{"compound": "monoclinic WMo₃P₆Sb₂", "space_group": "Cm", "method": "r2SCAN", "bulk modulus B [GPa]": 159}
{"compound": "Au3In4Sb2", "space_group": "P3m1", "system": "neutral Au vacancy (next to 7 In and 1 Sb), 36-atom cell", "method": "r2SCAN", "average displacement of first-nearest-neighbor atoms away from the defect site [Å]": -0.164, "largest host-atom relaxation distance [Å]": 0.235}
{"compound": "triclinic Au₂Cu₁₃(100) surface", "space_group": "P-1", "system": "film 10.7 angstroms in thickness", "method": "EAM (force field)", "surface energy [J/m²]": 1.58}
{"compound": "monoclinic LiFeAl₂O₆", "space_group": "C2/m", "method": "PBEsol", "remark": "not the ground state", "largest atomic spin magnetic moment [Bohr magnetons]": 2.322}
{"compound": "tetragonal Ca₂Ir₂GaSi", "space_group": "P4mm", "system": "Na at the Ca position (Na_Ca) (8-fold site), 1 out of 8", "method": "HSE06", "substitutional energy [eV]": 0.93}
{"compound": "cubic Ag₃SbO₄", "space_group": "P-43n", "method": "LDA", "remark": "doubtful: it includes the strain energy of another functional's geometry", "formation energy [eV atom⁻¹]": -0.65}
{"compound": "orthorhombic MgPd₂(010) surface", "space_group": "Pnma", "system": "film 8.2 angstroms in thickness", "method": "PBEsol", "work function [eV]": 4.27}
{"compound": "Au5Cu3", "space_group": "P4/mmm", "system": "(110) surface, 8.0 Å film", "method": "PBEsol", "surface energy [J/m²]": 1.39}
{"compound": "triclinic In₃Ga₅As₈", "space_group": "P1", "system": "neutral In vacancy defect (Vac_In) (site 3 of 3), 32 atoms per supercell, pure elements as reference", "method": "PBEsol", "remark": "doubtful", "E_f [eV]": 2.91}
{"compound": "orthorhombic Zr₃SiN(100) surface", "space_group": "Cmcm", "system": "film 5.1 angstroms in thickness", "method": "PET-MAD-S 1.6 (machine-learned potential)", "surface energy [J/m²]": 2.37}
{"compound": "orthorhombic CdZnS₂(110) surface", "space_group": "Pmc2₁", "system": "film 6.8 angstroms in thickness", "method": "N12", "EA [eV]": 3.70}
{"compound": "orthorhombic MnRhP(001) surface", "space_group": "Pnma", "system": "film 3.5 angstroms in thickness", "method": "HSE06", "net magnetic moment μ [μB per atom]": 1.52}